intermediate in the aqueous cleavage of the Ge-Si bond of GeH(SiH3)2-SiH3 (a cluster model of SiGe) by F⁻ with NH4⁺, 3 further explicit waters, etchant at 1 mol/L, its parts already together, direct path with no adduct; at this point: with the bond broken and a new group on the center / ωB97M-V/SMD//B3LYP-D4 / intrinsic atomic orbital charge on the central Ge 0.49 e / intrinsic atomic orbital charge on the leaving Si -0.26 e
second transition state for cleavage of the Ge–Si bond in the SiGe cluster model GeH₂(SiH₃)-SiH₃ by OH⁻ in water, 1 further explicit water, etchant at 1 mol/L, direct path with no adduct; at this point: H transfer / ωB97M-V/SMD//B3LYP-D4 / intrinsic atomic orbital charge on the central Ge 0.63 e / intrinsic atomic orbital charge on the leaving Si 0.06 e
second intermediate in the aqueous cleavage of the Ge-Ge bond of Ge(OH)2F-GeH3 (a cluster model of germanium) by HF, 3 further explicit waters, etchant at 1 mol/L, associative path; at this point: with the bond broken and a new group on the center / ωB97M-V/SMD//B3LYP-D4 / intrinsic atomic orbital charge on the central Ge 1.91 e / intrinsic atomic orbital charge on the leaving Ge -0.30 e
transition state in the aqueous cleavage of the Ge-Si bond of Ge(OH)-Si at a corner of a ten-atom cage cut from silicon and capped with H, as on a (111) face, with Si elsewhere (a cluster model of SiGe) by F⁻, 3 further explicit waters, etchant at 1 mol/L, direct path with no adduct; at this point: Ge-F forms, Ge-Si breaks and H transfer / ωB97M-V/SMD//B3LYP-D4 / intrinsic atomic orbital charge on the central Ge 0.90 e / intrinsic atomic orbital charge on the leaving Si -0.06 e / Ge-F Wiberg bond order (forming bond) 0.56